formula & symmetry & case & functional & remark & result \\
\hline
the reaction CH3C(O)CHC(CH2)O* → CH3CCHC(CH2)O* + O* on Al-terminated Ni2Al3(10-11) & - & - & harmonic transition-state theory on rev-vdW-DF2 & this method missed its lab check on barriers & log10 k$_{f}$(200 °C) in s⁻¹ 8.4; log10 k$_{f}$(300 °C) in s⁻¹ 9.3; log10 k$_{f}$(400 °C) in s⁻¹ 10.0; log10 of the reverse rate constant in s⁻¹ at 300 °C, per site at unit coverages 1.5 \\
non-crystalline In–Ga–Zn oxide with [In]:[Ga]:[Zn] = 10:1:1 & - & O atom (bonded to 2 In and 1 Ga at 1.86 to 2.12 Å), defect-free, quenched sample 7 & HSE06 on r2SCAN geometries & such values missed their lab check; a learned potential made the glass & ¹⁷O NMR quadrupolar coupling parameter C_Q 6.32 MHz \\
elementary step H$_{2}$* + I* → HI* + H* on Mo$_{5}$Si$_{3}$(110) with Si termination & - & - & RPBE//rev-vdW-DF2 & - & reaction barrier referenced to the separately adsorbed reactants 1.48 eV \\
fluorite calcium fluoride & - & O substitutional on F neighboring an O substitutional on F (O$_{\mathrm{F}}$–O$_{\mathrm{F}}$), in its lowest form at each charge & HSE06 & not checked against measurements & charge-state transition level (+/0) referenced to the VBM 4.35 eV; pressure coefficient of the (+1/0) charge transition level with respect to the valence band edge -26 meV/GPa; pressure coefficient of E$_{C}$ − ε(+1/0) 102 meV/GPa \\
bixbyite indium oxide & - & N substitutional on O (N$_{\mathrm{O}}$), net spin 1 μB at charge +2 and 0 μB at charge +1 & HISS & one charge is never the lowest (negative U); the host also self-traps holes; such barriers missed their lab check, and real ones can be far lower & Marcus activation energy for hole capture by the defect in charge state +1 0.07 eV \\
dimerized (100) surface of Si$_{0.5}$Ge$_{0.5}$ with (2×1) periodicity and one chlorine atom adsorbed on each dimer atom & - & surface Cl atom (bonded to Hf of the adsorbate; level with the adsorbate-free surface's top heavy atom) beside reacted Hf(NMe2)4 (turned into C8H24ClHfN4 (with Cl from the slab, on Si)), coverage 0.82 per nm² & PBEsol ΔSCF on r2SCAN+rVV10 geometries & its lab check passed, but had no case like this; one random arrangement of the alloy; other products may be lower & binding energy E$_{b}$ of the chlorine 2p3/2 level with respect to the vacuum level of the surface without adsorbates (calibrated to one measured line) 203.47 eV \\
gas-phase ligand exchange Rh(hfac)(CO)2 + SiH(CH3)3 → RhH(CO)2 + Si(CH3)3(OC(CF3)(CHC(CF3)(O))) & - & hfac: hexafluoroacetylacetonate & transition-state theory with Eckart tunneling on PW6B95-D3(BJ)//ωB97X-D3(BJ) & not checked against measurements & log₁₀ of the second-order rate constant (cm³ molecule⁻¹ s⁻¹) in the infinite-pressure limit at 100 °C -28.4; log₁₀ of the second-order rate constant (cm³ molecule⁻¹ s⁻¹) in the infinite-pressure limit at 200 °C -25.7; log₁₀ of the second-order rate constant (cm³ molecule⁻¹ s⁻¹) in the infinite-pressure limit at 300 °C -23.9; log₁₀ of the second-order rate constant (cm³ molecule⁻¹ s⁻¹) in the infinite-pressure limit at 400 °C -22.6 \\
amorphous In-Zn mixed oxide with a molar In-to-Zn ratio of 1:5 & - & O atom (of a hydroxyl; neighbours Zn at 1.98 Å (which has 3 O), Zn at 2.01 Å (5 O), Zn at 2.08 Å (4 O); H at 0.996 Å; 1.0 Å from the defect) at interstitial H (charge -1; as a hydroxyl; nearest metals Zn at 2.4 Å, Zn at 2.4 Å, Zn at 2.4 Å, Zn at 2.6 Å and Zn at 2.7 Å) & LAK on r2SCAN geometries & such values missed their lab check; a learned potential made the glass; metals trap two of the electrons, and in HSE06 such forms are almost never as stable as charge +1; includes a lasting rearrangement of the glass & ¹⁷O NMR quadrupolar coupling parameter C_Q -4.47 MHz; EFG asymmetry parameter η 0.56 \\
bare w-ZnO(10$\bar{1}$0) & - & surface O atom (bonded to 3 Zn, and to Al of the adsorbate; 0.1 Å above the adsorbate-free surface's top heavy atom; one of 2 alike) beside the adsorbed product of the step AlMe3 → AlMe2* + Me*, coverage 0.75 per nm² & r2SCAN+rVV10 & the product may have lower forms & length of the shortest oxygen–zinc bond 1.99 Å; longest O-Zn bond distance 2.16 Å; O–Al bond length to the adsorbate 1.84 Å \\
gas-phase oxidative addition of H$_{2}$O to Pt(CH$_{3}$)$_{2}$(CO)$_{2}$ to form PtH(CH$_{3}$)$_{2}$(OH)(CO)$_{2}$ & - & - & ωB97X-D3(BJ) & - & activation entropy at 298 K and 1 bar relative to the separated reactants on the singlet surface -151.7 J/(mol K); zero-point energy of the singlet transition state relative to the separated reactants -2.7 kJ/mol \\
diamond cubic silicon & Fd$\bar{3}$m, no. 227 & substitutional Se neighboring substitutional Au (Se$_{\mathrm{Si}}$–Au$_{\mathrm{Si}}$), in its lowest form at each charge & DD-r2SCAN & the spin is unsure & charge-state transition level (+/0) referenced to the VBM 0.51 eV; pressure coefficient of the (+1/0) charge transition level with respect to the valence band edge -4 meV/GPa; pressure coefficient of E$_{C}$ − ε(+1/0) -13 meV/GPa \\
AlN(10$\bar{1}$0) with all outermost Al and N atoms singly capped by F and H respectively & - & etch step *Al + *NH2 + HF(g) → *Al-F + NH3(g) (HF turning NH2 into NH3; once the site has reacted with 1 HF), 0.93 nm² cell & r2SCAN+rVV10 & not checked against measurements & adsorption energy ΔE$_{ads}$ of the unreacted species (more negative = more strongly bound) -0.59 eV; reaction energy from separated reactants to separated products -0.96 eV; reaction energy ΔE$_{r}$ (free reactants to adsorbed products, desorption excluded) -2.21 eV; E$_{des}$ of the gaseous product 1.25 eV \\
HfO$_{2}$ (hafnium oxide) & Pca2$_{1}$, no. 29 & Sc substitutional on Hf neighboring a F substitutional on O (Sc$_{\mathrm{Hf}}$–F$_{\mathrm{O}}$), charge +1, spin 1/2, on the O site with 3 Hf at a mean 2.10 Å, about C1 symmetry, nucleus: Hf with 7 O at 2.09 to 2.21 Å, 2.14 Å from the atom with the most spin & HSE06 & a lower, rearranged state exists; the electron may be partly the host's own; the isotropic part lacks core polarization & isotropic component of the ¹⁷⁷Hf hyperfine tensor -20.5 MHz; ¹⁷⁷Hf anisotropic hyperfine parameter b (A∥ = a + 2b) -0.79 MHz \\
4H-silicon carbide & - & Ti substitutional on Si neighboring a Mg substitutional on Si (Ti$_{\mathrm{Si}}$–Mg$_{\mathrm{Si}}$), 4H polytype, charge -1, spin 1/2, on the quasi-cubic site of Si and the quasi-cubic site of Si, about C1 symmetry, nucleus: Ti with 4 C at 1.92 to 2.03 Å, part of the defect, 4.97 Å from the atom with the most spin & r2SCAN on HSE06 geometries & transition-metal guests' couplings missed their lab check; the orbital term is left out, and may be large; in a test radical the isotropic part was over 25% off the all-electron value & dipolar hyperfine constant T for ⁴⁷Ti (A∥ = a$_{iso}$ + 2T) 0.53 MHz \\
non-crystalline In–Ga–Zn oxide with [In]:[Ga]:[Zn] = 3:2:1 & - & In atom (with a share of the trapped electrons; neighbours O at 2.09, 2.10, 2.22 and 2.22 Å; nearest metal Ga at 2.70 Å; 3.15 Å from the defect) at interstitial H (charge -1; as a hydroxyl; nearest metals Ga at 2.3 Å, In at 2.3 Å, In at 2.6 Å, In at 2.9 Å and Ga at 2.9 Å) & r2SCAN ΔSCF & not checked against measurements; a learned potential made the glass; it may ionize in a larger cell; metals trap two of the electrons, and in HSE06 such forms are almost never as stable as charge +1; without the cell's charged background, about 0.2 eV higher per unit of positive charge & In 3d core-level shift (CLS) from the mean In binding energy in the pristine film -0.68 eV \\
amorphous In-Zn mixed oxide with a molar In-to-Zn ratio of 1:3 & - & In atom (bonded to 5 O; 3.27 Å from the defect) at an O vacancy (charge +2; the missing O was bonded to 1 In and 3 Zn; nearest metals Zn at 2.1 Å, Zn at 2.1 Å, In at 2.5 Å, Zn at 2.8 Å and In at 3.3 Å) & r2SCAN & such values missed their lab check, which had only other elements; a learned potential made the glass & ¹¹⁵In NQCC (C_Q) -93 MHz; EFG asymmetry parameter η 0.67 \\